Computed values

At the DD-PBE0 on HSE06 geometries level, a pair made of a substitutional C impurity at the N site and a B vacancy defect in zinc-blende BN (charge -1, spin 1/2, about Cs symmetry, nucleus: B with 4 N at 1.50 to 1.58 Å, 1.5 Å from the atom with the most spin, mean of 2 alike) shows an isotropic ¹¹B hyperfine coupling a of -13.5 MHz, an axial ¹¹B hyperfine coupling b (A∥ = a + 2b) of 1.88 MHz, a quadrupole coupling eQVzz/h of ¹¹B of -0.64 MHz and a net spin on the atom (in its Voronoi cell) of -0.006 electrons.